Calculated properties

Within HSE06, holes in type-II clathrate Ge [Fd-3m] is found to have a peak thermoelectric power factor per relaxation time at 300 K for a thermopower magnitude of 100 μV/K or more of 23 ×10¹⁰ W/(m K² s).
Sr₄SbNTe [Cmcm, orthorhombic] was studied in r2SCAN with spin–orbit coupling (remark: The undoped crystal's own electrons and holes change the coefficient by 10 μV/K or more up to 10¹⁹ per cm³ at 900 K, and the second set's often at heavier doping and lower temperature too. Those values hang on the gap, and on giving electrons and holes the same relaxation time. r2SCAN usually makes a gap too narrow. HSE06 gives these bands a gap of 1.09 eV), where its thermopower S (undoped, a direction, 300 K) equals -347 μV/K and its intrinsic b-axis thermopower at 300 K equals -210 μV/K.
Within HSE06 with spin–orbit coupling, positive charge carriers (holes) in Ca₄SiN₄ [P2₁/c, monoclinic] is found to have a thermopower S with 1e+21 carriers/cm³ at 300 K of 110 μV/K.
Within r²SCAN, Y₄Co₃ [R-3m, rhombohedral] (remark: With all its spins parallel, the crystal lies 49 meV per spin above this order in r2SCAN, which is far more than in the model. So its spins don't follow the model, and none of these values can be relied on) is found to have a Weiss constant θ of 380 K.
S on N's site in Hf3O3N2 [Cmcm] (in the growth that favours it most) was studied in r2SCAN with HSE06 band edges, where its E_f(q = +1, E_F = E_VBM) equals -0.41 eV.
Pu₂N₂F₇ [Cmmm, orthorhombic] was studied in r2SCAN+rVV10, where its Pu magnetic moment equals 3.97 Bohr magnetons.
Within r2SCAN with spin–orbit coupling, free carriers (electrons) in orthorhombic inverse perovskite Sr₃SiO (remark: The undoped crystal's own electrons and holes change the coefficient by 10 μV/K or more up to 10¹⁸ per cm³ at 600 K and up to 10¹⁹ at 900 K, and the second set's often at heavier doping and lower temperature too. Those values hang on the gap, and on giving electrons and holes the same relaxation time. r2SCAN usually makes a gap too narrow. HSE06 gives these bands a gap of 0.71 eV) is found to have a thermopower S with 1e+21 carriers/cm³ at 300 K of -24 μV/K.
Na₂PaIrO₆ [C2/m, monoclinic] was studied in r²SCAN, where its electric field gradient (EFG) V_zz at iridium nuclei equals -13.0 ×10²¹ V/m² and its EFG asymmetry parameter η at the Ir site equals 0.96.
Al_{Ti} in TiSnO₄ [Cm, monoclinic] (at (0, 0, 0) on Wyckoff site 2a, growth optimized to form this defect) was studied in r2SCAN with HSE06 band edges, where its E_f(q = 0, E_F = E_VBM) equals 1.52 eV.
Within r2SCAN+rVV10 shifted to the HSE06 gap, CsKAgP [P21/m] is found to have a calculated offset of the absorption onset above the band gap of 0.20 eV and a direct absorption coefficient at 589 nm of 5.6 per μm.
Within r2SCAN with spin–orbit coupling, Li₄MnTaO₆ [C2, monoclinic] is found to have an orbital magnetic moment of manganese with spins along [101] of -0.017 Bohr magnetons and a Mn orbital moment for magnetization along the b axis of -0.017 Bohr magnetons.
Within r2SCAN with HSE06 band edges, Cr on Mg's site in Cu2MgO4 [I41/a] (in equilibrium with the phases into which the crystal would decompose) (remark: further charges may be stable) is found to have an E_f(q = +2, E_F = E_VBM) of -0.43 eV and an E_f(q = +1, E_F = E_VBM) of 1.28 eV.
The 197Au Mössbauer resonance in C₁₇H₁₁AuClN₅Pt [Cmc2₁, orthorhombic] was studied in r2SCAN+rVV10, where its ΔE_Q(Au) equals -6.62 mm/s, its electric field gradient (EFG) V_zz at gold nuclei equals -62.0 ×10²¹ V/m² and its EFG asymmetry parameter η at the Au site equals 0.19.
The 193Ir Mössbauer resonance in Hf₃Zr₃IrBi₂ [P-62m, hexagonal] was studied in r²SCAN, where its ΔE_Q(Ir) equals 6.03 mm/s, its electric field gradient (EFG) V_zz at iridium nuclei equals 39.1 ×10²¹ V/m² and its EFG asymmetry parameter η at the Ir site equals 0.00.
CaIrF₆ [C2/m, monoclinic] was studied in r²SCAN, where its electric field gradient (EFG) V_zz at iridium nuclei equals -46.6 ×10²¹ V/m² and its EFG asymmetry parameter η at the Ir site equals 0.01.
HgCo(SCN)4 [I-4] was studied in r²SCAN, where its electric field gradient (EFG) V_zz at mercury nuclei equals 8.88 ×10²¹ V/m², its EFG asymmetry parameter η at the Hg site equals 0.00, its absolute value of the nuclear quadrupole coupling constant of mercury equals 83.1 MHz and its highest Hg NQR frequency equals 41.5 MHz.